Within rVV10, I1 Li1 in P-3m1, #164 (+1% strain applied along the [1-100] axis) is found to have an energy relative to the unstrained structure of 0.106 meV/atom and a uniaxial stress σ (positive in tension) of 0.107 GPa. Within Stillinger-Weber (force field), CdS in R3m (+2.25% biaxial strain in the (0001) plane, other dimensions held) is found to have an energy relative to the unstrained structure of 11.47 meV/atom and an average in-plane stress (tensile positive) of 3.176 GPa. Bi1 I1 Zn1 in Cmcm, #63 (+1.6% strain along the [001] axis, no transverse cell relaxation) was studied in rVV10, where its energy relative to the unstrained structure equals 1.347 meV/atom and its uniaxial stress σ (positive in tension) equals 0.720 GPa. Ir2RhAl3 in Cmmm (+2% biaxial strain in the (001) plane, other dimensions held) was studied in MACE-MPA-0 (machine-learned potential), where its energy relative to the unstrained structure equals 16.36 meV/atom and its average in-plane stress (tensile positive) equals 9.021 GPa. Within DFT-r2SCAN, ottemannite (Sn2S3) in Pnma (+1.5% uniaxial strain along [010]) is found to have an energy relative to the unstrained structure of 1.264 meV/atom and a uniaxial stress σ (positive in tension) of 1.077 GPa. Br1 Lu1 Mo1 O4 in P-1, #2 (-1.6% strain applied along the [001] axis) was studied in DFT-PBEsol, where its energy relative to the unstrained structure equals 1.308 meV/atom and its uniaxial stress σ (positive in tension) equals -1.539 GPa. F1 S1 Y1 in Pnma, #62 ((001)-plane biaxial strain: -2%) was studied in PET-MAD-S 1.6 (machine-learned potential), where its energy relative to the unstrained structure equals 6.154 meV/atom and its average in-plane stress (tensile positive) equals -2.504 GPa. Within DFT (LDA), Cd1 Cu2 Ge1 S2 Se2 in Fmm2, #42 ((001)-plane biaxial strain: -2.4%) is found to have an energy relative to the unstrained structure of 6.627 meV/atom and an average in-plane stress (tensile positive) of -2.176 GPa. orthorhombic LaYO3 in Pnma (+2.4% biaxial strain in the (001) plane, other dimensions held) was studied in PET-OMAD-S (machine-learned potential), where its energy relative to the unstrained structure equals 14.54 meV/atom and its average in-plane stress (tensile positive) equals 6.093 GPa. wurtzite ZnTe (-1.5% strain applied along the [11-20] axis) was studied in PET-OMat-S (machine-learned potential), where its energy relative to the unstrained structure equals 1.199 meV/atom and its uniaxial stress σ (positive in tension) equals -0.882 GPa. Be1 Cd1 Se1 Te1 in Pmm2, #25 ((100)-plane biaxial strain: +1.5%) was studied in DFT (LDA), where its energy relative to the unstrained structure equals 3.775 meV/atom and its average in-plane stress (tensile positive) equals 1.687 GPa. Ag2 Al2 S1 Se3 in C2, #5 (+3.6% strain along the [100] axis, no transverse cell relaxation) was studied in r²SCAN+rVV10, where its energy relative to the unstrained structure equals 8.023 meV/atom and its uniaxial stress σ (positive in tension) equals 3.043 GPa.